{"formula": "MnGe4Se2Te3", "sg": "#107", "case": "+2% strain along [001], no Poisson relaxation", "xc": "PBE", "mean nearest-neighbour distance [Å]": 2.778, "min. Ge–1NN distance [Å]": 2.607, "longest Ge bond length in the first coordination shell [Å]": 3.475}
{"formula": "ordered Zr0.25Ti0.75S2", "sg": "#21", "case": "under biaxial strain of -1.5% in the (001) plane, other dimensions fixed", "xc": "r²SCAN", "mean nearest-neighbour distance [Å]": 2.404, "min. Zr–1NN distance [Å]": 2.496, "longest Zr bond length in the first coordination shell [Å]": 2.520}
{"formula": "LuNiFeO4", "sg": "#160", "case": "under biaxial strain of +3.6% in the (0001) plane, other dimensions fixed", "xc": "PBE", "mean nearest-neighbour distance [Å]": 2.022, "min. Ni–1NN distance [Å]": 1.982, "longest Ni bond length in the first coordination shell [Å]": 2.089}
{"formula": "Pt3PdGeSi3", "sg": "#6", "case": "with the lattice vectors of Pt3NiGeSi3", "xc": "PBE", "mean nearest-neighbour distance [Å]": 2.434, "avg. NN distance at the Pd site (10 neighbors) [Å]": 2.676}
{"formula": "Ti2TaVSi4", "sg": "#47", "case": "+2.4% strain along [100], no Poisson relaxation", "xc": "PBEsol", "mean nearest-neighbour distance [Å]": 2.565, "min. Ta–1NN distance [Å]": 2.639, "longest Ta bond length in the first coordination shell [Å]": 2.880}
{"formula": "CuGaF2Cl2", "sg": "#99", "case": "with the lattice vectors of CuAlF2Cl2", "xc": "PBE+D3(BJ)", "remark": "doubtful", "mean nearest-neighbour distance [Å]": 2.003, "avg. NN distance at the Ga site (4 neighbors) [Å]": 1.867}
{"formula": "Zn3S2Se", "sg": "#9", "case": "-2.4% strain along [100], no Poisson relaxation", "xc": "LDA", "mean nearest-neighbour distance [Å]": 2.286, "min. Zn–1NN distance [Å]": 2.262, "longest Zn bond length in the first coordination shell [Å]": 2.382}
{"formula": "MoSTe", "sg": "#160", "case": "under biaxial strain of +2.4% in the (0001) plane, other dimensions fixed", "xc": "PBE+D3(BJ)", "mean nearest-neighbour distance [Å]": 2.536, "min. S–1NN distance [Å]": 2.441, "longest S bond length in the first coordination shell [Å]": 2.441}
{"formula": "MnCoNi2", "sg": "F-43m", "case": "on the lattice of PdCoNi2", "xc": "PBE", "mean nearest-neighbour distance [Å]": 2.520, "avg. NN distance at the Mn site (8 neighbors) [Å]": 2.520}
{"formula": "ordered Cd0.5Hg0.5S", "sg": "#156", "case": "+2% strain along [11-20], no Poisson relaxation", "xc": "PBEsol", "mean nearest-neighbour distance [Å]": 2.551, "min. S–1NN distance [Å]": 2.545, "longest S bond length in the first coordination shell [Å]": 2.569}
{"formula": "MgTi4O8", "sg": "#166", "case": "under biaxial strain of +1.6% in the (0001) plane, other dimensions fixed", "xc": "r²SCAN", "mean nearest-neighbour distance [Å]": 2.018, "min. Mg–1NN distance [Å]": 2.176, "longest Mg bond length in the first coordination shell [Å]": 2.176}
{"formula": "chalcostibite CuSbS2", "sg": "#62", "case": "under biaxial strain of +1.6% in the (001) plane, other dimensions fixed", "xc": "PBE", "mean nearest-neighbour distance [Å]": 2.366, "min. S–1NN distance [Å]": 2.316, "longest S bond length in the first coordination shell [Å]": 2.634}
{"formula": "InAlO3", "sg": "Imma", "case": "on the lattice of LaAlO3", "xc": "PBEsol", "mean nearest-neighbour distance [Å]": 2.005, "avg. NN distance at the In site (12 neighbors) [Å]": 2.702}
{"formula": "Ta2O5", "sg": "Cmmm", "case": "+4.5% uniaxial strain along [100], other dimensions held", "xc": "PBEsol", "mean nearest-neighbour distance [Å]": 1.969, "min. O–1NN distance [Å]": 1.930, "longest O bond length in the first coordination shell [Å]": 2.187}
{"formula": "ordered Sn0.75Si0.25O2", "sg": "#47", "case": "under biaxial strain of +2% in the (010) plane, other dimensions fixed", "xc": "PBE", "mean nearest-neighbour distance [Å]": 1.991, "min. Si–1NN distance [Å]": 1.868, "longest Si bond length in the first coordination shell [Å]": 1.983}
{"formula": "PbSnS2", "case": "two-dimensional crystal, both in-plane lattice constants changed by +1.5%", "xc": "PBE", "mean nearest-neighbour distance [Å]": 2.635, "out-of-plane distance between the outermost atoms [Å]": 2.793, "min. Sn–1NN distance [Å]": 2.605, "longest Sn bond length in the first coordination shell [Å]": 2.773}